First-principles data

[r²SCAN] Al2Pt2Pd (space group P4/mbm, no. 127): ρλ figure of merit along the worst transport axis = 19.3 ×10⁻¹⁶ Ω m²
[r²SCAN] AuZrGe2 (space group I4/mmm, no. 139): calculated energy band gap = 0.00 eV
[r²SCAN+rVV10 shifted to the HSE06 gap] BiIn2Te4 (space group I4/m): ordinary index n_o at 589 nm (E ⊥ c) = 4.16, refractive index along the c axis at 589 nm = 3.60
[r²SCAN] ZnCu6Pd (space group P-6m2, no. 187): unscreened Drude plasma energy = 6.44 eV, lowest principal unscreened plasma frequency = 5.93 eV, LSPR quality factor −ε′/ε″ (λ = 633 nm) = 0.92, solar energy absorption of an opaque layer = 25 %, T_vis of a 10 nm film = 28 %, spectral width of the hyperbolic regime = 0.00 eV
[r²SCAN+rVV10] C19H18OS (space group P-1, no. 2): average volume per atom = 9.2 Å³/atom
[r²SCAN+U] NiCdPbF6 (space group P-31c, no. 163): calculated energy band gap = 4.32 eV
[r²SCAN] Pd4TiZr (space group Cmcm, no. 63): ħω_p = 2.61 eV, rms band velocity at the Fermi level = 2.37 ×10⁵ m/s, resistivity–mean free path product (ρλ) = 20.3 ×10⁻¹⁶ Ω m², ħω_p,min = 2.23 eV, ħω_p (max) = 3.04 eV, product of bulk resistivity and mean free path (ρ_0λ) along the optimal axis = 17.1 ×10⁻¹⁶ Ω m²
[r²SCAN+U] FeV2O10P2 (space group P2_1/c, no. 14): electron effective mass m_n* (density of states) = 12 m_e, electron effective density of states (Nc) at 300 K = 1e+21 cm⁻³, spacing of the two lowest conduction bands in the spin channel of the CBM = 0.00 eV, hole density-of-states effective mass = 15 m_e, valence-band effective DOS at 300 K = 1.5e+21 cm⁻³, separation of the two highest valence bands in the VBM spin channel = 0.00 eV
[r²SCAN+rVV10] C11H8N4 (space group P21/m): conduction-band effective mass = 1.40 m_e
[r²SCAN+rVV10 shifted to the HSE06 gap] Zn2CuNaCl6 (space group C2/c, no. 15): RI (long-wavelength limit) = 1.74, high-frequency dielectric constant ε_∞ = 3.02, optical constant n at 589 nm = 1.77, birefringence Δn at long wavelengths = 0.025, birefringence value (Δn) at λ = 589 nm = 0.026, Abbe value = 37
[r²SCAN + spin-orbit coupling] C3H12BN (space group P2_1/c, no. 14): hole-band spin splitting = 0.00 meV, spin-splitting parameter α of the valence band = 0.00 eV Å, conduction-electron spin splitting = 0.00 meV, spin-splitting strength α in the conduction band = 0.00 eV Å
[r²SCAN] NiCo (space group R-3m, no. 166): average Bader volume of Co = 10.5 Å3, average Bader volume of Ni = 10.7 Å3
[r²SCAN+rVV10] Bi2InLiRb2 (space group Ibam, no. 72): average Bader volume of Rb = 32.3 Å3, average Bader volume of Li = 4.5 Å3, average Bader volume of In = 26.8 Å3, average Bader volume of Bi = 58.5 Å3
[r²SCAN] ScMgZrPd (space group P4mm): reflectance at 450 nm = 60 %, reflectance at 550 nm = 57 %, reflectance at 633 nm = 62 %, reflectance at 650 nm = 64 %
[r²SCAN shifted to the HSE06 gap] Be8K6O11 (space group P-1, no. 2): real part of the refractive index at 589 nm with the electric field 18° off the b axis = 1.60, refractive index (589 nm, 44° from c) = 1.61, 589 nm refractive index along an indicatrix axis inclined at 43° to a = 1.62
[r²SCAN+rVV10] CaAsSe3 (space group P1, no. 1): formation enthalpy = -0.90 eV per atom
[HSE] MoInBiO6 (space group P-31c, no. 163): calculated energy band gap = 1.64 eV
[HSE] CoMgY2O6 (space group R-3, no. 148): calculated energy band gap = 2.70 eV
[r²SCAN] AgCu4Pd5 (space group P4/mmm, no. 123): d_NN(Pd–Cu) = 2.57 Å, d_NN(Pd–Ag) = 2.80 Å
[r²SCAN] Ba2CuAl (space group Amm2): ħω_p = 2.40 eV, rms band velocity at the Fermi level = 3.34 ×10⁵ m/s, resistivity–mean free path product (ρλ) = 30.1 ×10⁻¹⁶ Ω m², ħω_p,min = 1.78 eV, ħω_p (max) = 2.92 eV, product of bulk resistivity and mean free path (ρ_0λ) along the optimal axis = 20.8 ×10⁻¹⁶ Ω m²
[r²SCAN+rVV10] V2Se9 (space group C2/c, no. 15): conduction-band effective mass = 1.60 m_e
[r²SCAN] Pd3Zn (space group Pmmn): Pd 4d projected DOS at the Fermi level (states/eV per Pd atom) = 0.76, Zn 3d projected DOS at the Fermi level (states/eV per Zn atom) = 0.007
[r²SCAN] Ni2CoW (space group I-4m2, no. 119): imaginary part of the interband dielectric function at 3 eV = 36, imaginary part of the interband dielectric function at 5 eV = 9.1
[r²SCAN] CaBiBF10 (space group P2_1/c, no. 14): bulk modulus under hydrostatic loading = 29.5 GPa